| formula | system | theory | remark | initial-state Zn 1s core-level shift (CLS) from the mean Zn binding energy in the defect-free film [eV] | Zn 1s binding energy shift without final-state effects, relative to the same atom in the absence of the defect [eV] |
|---|---|---|---|---|---|
| amorphous InGaZnO4 of low density (5.53 g/cm³) | Zn atom (bonded to 3 O and 1 H; to 4 O without the defect; 1.72 Å from the defect) at an O vacancy holding one H (charge -1; as H on metal; the missing O was bonded to 1 In, 1 Ga and 2 Zn; nearest metals Ga at 1.9 Å, Zn at 2.0 Å, In at 2.2 Å, Zn at 2.7 Å and Ga at 3.5 Å) | r²SCAN | not checked against measurements; a learned potential made the glass; it may ionize in a larger cell; metals trap two of the electrons, and in HSE06 such forms are almost never as stable as charge +1; without the cell's charged background, about 0.2 eV higher per unit of positive charge; with the core hole its sign may differ | 0.46 | 0.67 |